Computed values

We ran r2SCAN on Ti3VSn2N2 (space group P3m1) and found that its density is 6.73 g/cm³, its cohesive energy is 5.39 eV/atom and its states at Fermi level is 0.58 per eV per atom.
When AuK2LiS2 (space group Cccm) is calculated with HSE06, the computed band gap is 3.3 eV.
When As2Na2S3Se (space group P1) is calculated with an optimally tuned hybrid (PBE-based, with a spin-orbit correction), the computed excess of the least direct gap over the band gap, by the optimally tuned hybrid is 0.02 eV.
When 4H-Se2Sn is calculated with r2SCAN+rVV10, the hole mass in the heaviest direction is 1.61 mₑ, the holes' distance to the next band at their edge is 0.44 eV, the electrons' least distance to the next band, among the states near their edge is 0.40 eV, the holes' least distance to the next band, among the states near their edge is 0.00 eV and the complexity factor of the holes is 9.3.